Formula	Symmetry	Case	Theory	DOS near E_F (about ±0.4 eV) [states/eV per atom]	Spin polarisation in the vicinity of the Fermi level [%]	Maximum atom-resolved spin moment [μ_B]
ordered YCo2Si0.5Ge0.5	Amm2, orthorhombic	ferromagnetically ordered	r2SCAN meta-GGA	0.561	-18.11	1.349